Simulation summary

## Ca2PdCu (P21/m)
G0W0@r2SCAN results
lifetime of electrons at 2 eV by G0W0: 5.1 fs
inelastic mean free path of electrons at 2 eV by G0W0: 1.8 nm
inelastic mean free path of electrons at 5 eV by G0W0: 0.3 nm
lifetime of holes at 2 eV by G0W0: 12.9 fs
inelastic mean free path of holes at 2 eV by G0W0: 1.5 nm

## SrSc2 (I4/mmm), start: r²SCAN
G0W0@r2SCAN results
lifetime of electrons at 2 eV by G0W0: 2.36 fs
inelastic mean free path of electrons at 2 eV by G0W0: 0.4 nm
lifetime of holes at 2 eV by G0W0: 1.4 fs
inelastic mean free path of holes at 2 eV by G0W0: 0.7 nm
inelastic mean free path of electrons at 5 eV by G0W0: 0.2 nm

## Mg2RuSn (P63/mmc)
G0W0@r2SCAN results
lifetime of electrons at 2 eV by G0W0: 5.5 fs
inelastic mean free path of electrons at 2 eV by G0W0: 3.0 nm
inelastic mean free path of electrons at 5 eV by G0W0: 1.4 nm
lifetime of holes at 2 eV by G0W0: 2.6 fs
inelastic mean free path of holes at 2 eV by G0W0: 0.6 nm

## tetragonal Hf5Te4 (I4/m, no. 87)
G0W0@r2SCAN results
lifetime of electrons at 2 eV by G0W0: 6.7 fs
inelastic mean free path of electrons at 2 eV by G0W0: 2.2 nm
inelastic mean free path of electrons at 5 eV by G0W0: 0.5 nm
lifetime of holes at 2 eV by G0W0: 4.3 fs
inelastic mean free path of holes at 2 eV by G0W0: 1.2 nm

## monoclinic Ca2AuZn3 (Cm, no. 8)
G0W0@r2SCAN results
lifetime of electrons at 2 eV by G0W0: 5.9 fs
inelastic mean free path of electrons at 2 eV by G0W0: 2.2 nm
inelastic mean free path of electrons at 5 eV by G0W0: 0.4 nm
lifetime of holes at 2 eV by G0W0: 3.0 fs
inelastic mean free path of holes at 2 eV by G0W0: 2.22 nm

## Zr4NbZn3 (P4/mmm), start: r²SCAN
G0W0@r2SCAN results
lifetime of electrons at 2 eV by G0W0: 5.4 fs
inelastic mean free path of electrons at 2 eV by G0W0: 1.8 nm
lifetime of holes at 2 eV by G0W0: 2.5 fs
inelastic mean free path of holes at 2 eV by G0W0: 0.8 nm
inelastic mean free path of electrons at 5 eV by G0W0: 0.4 nm

## orthorhombic NaMgAu (Pnma, no. 62), start: r²SCAN
G0W0@r2SCAN results
lifetime of electrons at 2 eV by G0W0: 4.2 fs
inelastic mean free path of electrons at 2 eV by G0W0: 2.8 nm
lifetime of holes at 2 eV by G0W0: 4.0 fs
inelastic mean free path of holes at 2 eV by G0W0: 2.0 nm
inelastic mean free path of electrons at 5 eV by G0W0: 0.91 nm

## Sc2RuRh (Fm-3m)
G0W0@r2SCAN results
lifetime of electrons at 2 eV by G0W0: 13.9 fs
inelastic mean free path of electrons at 2 eV by G0W0: 5.9 nm
inelastic mean free path of electrons at 5 eV by G0W0: 0.8 nm
lifetime of holes at 2 eV by G0W0: 7.5 fs
inelastic mean free path of holes at 2 eV by G0W0: 2.0 nm

## beta-Ti3Au (Pm-3n, no. 223)
G0W0@r2SCAN results
lifetime of electrons at 2 eV by G0W0: 3.42 fs
inelastic mean free path of electrons at 2 eV by G0W0: 0.8 nm
inelastic mean free path of electrons at 5 eV by G0W0: 0.4 nm
lifetime of holes at 2 eV by G0W0: 2.1 fs
inelastic mean free path of holes at 2 eV by G0W0: 0.8 nm

## cubic Sc3MgN (Pm-3m, no. 221)
G0W0@r2SCAN results
lifetime of electrons at 2 eV by G0W0: 3.28 fs
inelastic mean free path of electrons at 2 eV by G0W0: 0.7 nm
inelastic mean free path of electrons at 5 eV by G0W0: 0.2 nm
lifetime of holes at 2 eV by G0W0: 1.6 fs
inelastic mean free path of holes at 2 eV by G0W0: 0.8 nm

## Sb3Te2S2 (C2/m)
G0W0@r2SCAN results
lifetime of electrons at 2 eV by G0W0: 6.0 fs
inelastic mean free path of electrons at 2 eV by G0W0: 3.6 nm
inelastic mean free path of electrons at 5 eV by G0W0: 1.52 nm
lifetime of holes at 2 eV by G0W0: 13.0 fs
inelastic mean free path of holes at 2 eV by G0W0: 5.3 nm

## cubic LiSc2Os (Fm-3m, no. 225)
G0W0@r2SCAN results
lifetime of electrons at 2 eV by G0W0: 7.6 fs
inelastic mean free path of electrons at 2 eV by G0W0: 1.9 nm
inelastic mean free path of electrons at 5 eV by G0W0: 0.4 nm
lifetime of holes at 2 eV by G0W0: 4.2 fs
inelastic mean free path of holes at 2 eV by G0W0: 0.9 nm

## orthorhombic ScPt2Si (Cmcm, no. 63)
G0W0@r2SCAN results
lifetime of electrons at 2 eV by G0W0: 8.6 fs
inelastic mean free path of electrons at 2 eV by G0W0: 2.1 nm
inelastic mean free path of electrons at 5 eV by G0W0: 0.7 nm
lifetime of holes at 2 eV by G0W0: 9.8 fs
inelastic mean free path of holes at 2 eV by G0W0: 2.9 nm

## Sb3SeS3 (P-1)
G0W0@r2SCAN results
lifetime of electrons at 2 eV by G0W0: 9.6 fs
inelastic mean free path of electrons at 2 eV by G0W0: 3.5 nm
inelastic mean free path of electrons at 5 eV by G0W0: 0.7 nm
lifetime of holes at 2 eV by G0W0: 7.8 fs
inelastic mean free path of holes at 2 eV by G0W0: 1.4 nm

## tetragonal CuZnGa4 (P4/mmm, no. 123)
G0W0@r2SCAN results
lifetime of electrons at 2 eV by G0W0: 18.1 fs
inelastic mean free path of electrons at 2 eV by G0W0: 23.9 nm
inelastic mean free path of electrons at 5 eV by G0W0: 4.5 nm
lifetime of holes at 2 eV by G0W0: 13.3 fs
inelastic mean free path of holes at 2 eV by G0W0: 11.6 nm

## Y2Ni3 (Cmce)
G0W0@r2SCAN results
lifetime of electrons at 2 eV by G0W0: 4.5 fs
inelastic mean free path of electrons at 2 eV by G0W0: 1.2 nm
inelastic mean free path of electrons at 5 eV by G0W0: 0.4 nm
lifetime of holes at 2 eV by G0W0: 3.8 fs
inelastic mean free path of holes at 2 eV by G0W0: 0.4 nm

## ZrGeSi (P-6m2)
G0W0@r2SCAN results
lifetime of electrons at 2 eV by G0W0: 5.3 fs
inelastic mean free path of electrons at 2 eV by G0W0: 3.4 nm
inelastic mean free path of electrons at 5 eV by G0W0: 1.1 nm
lifetime of holes at 2 eV by G0W0: 7.8 fs
inelastic mean free path of holes at 2 eV by G0W0: 4.3 nm

## MgB (R-3m)
G0W0@r2SCAN results
lifetime of electrons at 2 eV by G0W0: 7.9 fs
inelastic mean free path of electrons at 2 eV by G0W0: 9.0 nm
inelastic mean free path of electrons at 5 eV by G0W0: 2.2 nm
lifetime of holes at 2 eV by G0W0: 5.4 fs
inelastic mean free path of holes at 2 eV by G0W0: 4.7 nm

## cubic Mg3Ru2 (P4132, no. 213)
G0W0@r2SCAN results
lifetime of electrons at 2 eV by G0W0: 4.4 fs
inelastic mean free path of electrons at 2 eV by G0W0: 1.7 nm
inelastic mean free path of electrons at 5 eV by G0W0: 0.7 nm
lifetime of holes at 2 eV by G0W0: 5.9 fs
inelastic mean free path of holes at 2 eV by G0W0: 0.9 nm

## Pt3Au (R-3m)
G0W0@r2SCAN results
lifetime of electrons at 2 eV by G0W0: 6.2 fs
inelastic mean free path of electrons at 2 eV by G0W0: 8.5 nm
inelastic mean free path of electrons at 5 eV by G0W0: 2.7 nm
lifetime of holes at 2 eV by G0W0: 2.5 fs
inelastic mean free path of holes at 2 eV by G0W0: 1.1 nm

## orthorhombic ZrNbBe2 (Amm2, no. 38), start: r²SCAN
G0W0@r2SCAN results
lifetime of electrons at 2 eV by G0W0: 4.1 fs
inelastic mean free path of electrons at 2 eV by G0W0: 1.8 nm
lifetime of holes at 2 eV by G0W0: 1.6 fs
inelastic mean free path of holes at 2 eV by G0W0: 0.6 nm
inelastic mean free path of electrons at 5 eV by G0W0: 0.5 nm

## L11 NiCu (R-3m, no. 166)
G0W0@r2SCAN results
lifetime of electrons at 2 eV by G0W0: 6.2 fs
inelastic mean free path of electrons at 2 eV by G0W0: 7.1 nm
inelastic mean free path of electrons at 5 eV by G0W0: 2.2 nm
lifetime of holes at 2 eV by G0W0: 2.1 fs
inelastic mean free path of holes at 2 eV by G0W0: 0.3 nm

## tetragonal Ta5Ge3 (I4/mcm, no. 140)
G0W0@r2SCAN results
lifetime of electrons at 2 eV by G0W0: 9.3 fs
inelastic mean free path of electrons at 2 eV by G0W0: 2.5 nm
lifetime of holes at 2 eV by G0W0: 14.4 fs
inelastic mean free path of holes at 2 eV by G0W0: 2.75 nm

## hexagonal Ti5CuSb3 (P63/mcm, no. 193)
G0W0@r2SCAN results
lifetime of electrons at 2 eV by G0W0: 3.9 fs
inelastic mean free path of electrons at 2 eV by G0W0: 0.6 nm
inelastic mean free path of electrons at 5 eV by G0W0: 0.4 nm
lifetime of holes at 2 eV by G0W0: 5.1 fs
inelastic mean free path of holes at 2 eV by G0W0: 1.3 nm